Computed values

According to r2SCAN on r2SCAN+rVV10 geometries, a free-standing (111) film of 5 cation layers cut from polar orthorhombic (Pca21) ZrO2 (polar axis c, with 2 H2O taken up on each face and 1 × (H⁺ taken off on the positive face and H⁺ added on the negative face) per 46 Å² cell) (remark: not checked against measurements) has a γ_surf (mean of both faces, relative to the crystal and free H2O at 0 K) of 0.31 J m-2, an energy with respect to the bulk monoclinic (P21/c) phase and isolated H₂O at 0 K of 139.4 meV per cation, an E(parent bulk) − E(monoclinic P21/c bulk) of 50.0 meV per cation and a total adsorption energy E_ads of H₂O per cell, referenced to the clean film (negative = exothermic) of -5.914 eV.

At the r2SCAN+rVV10 level, a free-standing (011) slab of polar orthorhombic (Pca21) Hf₀.₅Zr₀.₅O₂ with 8 cation layers (polar axis c, Hf and Zr in alternate planes, with 1 × (O replaced by N on the positive face and O replaced by F on the negative face) per 37 Å² cell) (remark: not checked against measurements) shows a γ_surf (mean of both faces, relative to the crystal and free HF and NH3 and H2O at 0 K) of 2.04 J m-2, an energy relative to the bulk monoclinic (P21/c) phase and free HF and NH3 and H2O at 0 K of 634.4 meV per cation, an E(parent bulk) − E(monoclinic P21/c bulk) of 38.7 meV per cation and a vacuum level difference between the polar faces (positive minus negative) of -0.18 eV.

According to r2SCAN on r2SCAN+rVV10 geometries, an M-phase (P21/c) HfO₂ (010) film with 6 layers of metal ions and vacuum on both sides (with 3 H2O taken up on each face per 26 Å² cell) (remark: the same calculation in r2SCAN+rVV10 missed its lab check) has a γ_surf (mean of both faces, relative to the crystal and free H2O at 0 K) of -0.60 J m-2 and an adsorption energy per H₂O relative to the bare film (negative if favorable) of -1.184 eV.